Simulation summary

revPBE+D3 gives Mg2SnGeO6 (space group R3) (+2% uniaxial strain along [11-20], other dimensions held) an electron effective mass of 0.29 m_e.